When migration of the oxygen interstitial in hexagonal ZrB2 (P6/mmm) is calculated with PBEsol on rescaled r2SCAN geometries (remark: not checked against measurements), the migration barrier for 3D diffusion without ZPE correction is 1.05 eV and the activation energy for three-dimensional migration including r2SCAN zero-point energy is 1.01 eV. When P migration by the interstitial mechanism in RuO2 (P42/mnm) is calculated with PBEsol on rescaled r2SCAN geometries (remark: not checked against measurements; run without spin, though r2SCAN would give the crystal moments; a lower path may have been missed), the migration barrier for 3D diffusion without ZPE correction is 1.87 eV and the activation energy for three-dimensional migration including r2SCAN zero-point energy is 1.83 eV. We ran PBEsol on rescaled r2SCAN geometries on migration of the iodine interstitial in orthorhombic NiSi (Pnma) (host Si pushed off its site and replaced by I in the relaxed initial state) (remark: not checked against measurements; the lowest interstitial has a host atom off its site, which may take a high barrier to reach; the small cell strains the interstitial, raising its energy; the small cell strains the saddle, raising its energy) and found that its migration barrier for 3D diffusion without ZPE correction is 2.34 eV and its activation energy for three-dimensional migration including r2SCAN zero-point energy is 2.33 eV.